Computed values

Crystal & Symmetry & Theory & Remark & ΔE$_{mix}$ vs. P63mc InP and P63mc AlP [meV per atom] \\
\hline
ordered Al$_{0.75}$In$_{0.25}$P & Cm & B3LYP & doubtful: it includes the strain energy of another functional's geometry & 20.51 \\
ordered Al$_{0.5}$In$_{0.5}$P & Cm & LAK & doubtful: it includes the strain energy of another functional's geometry & 27.66 \\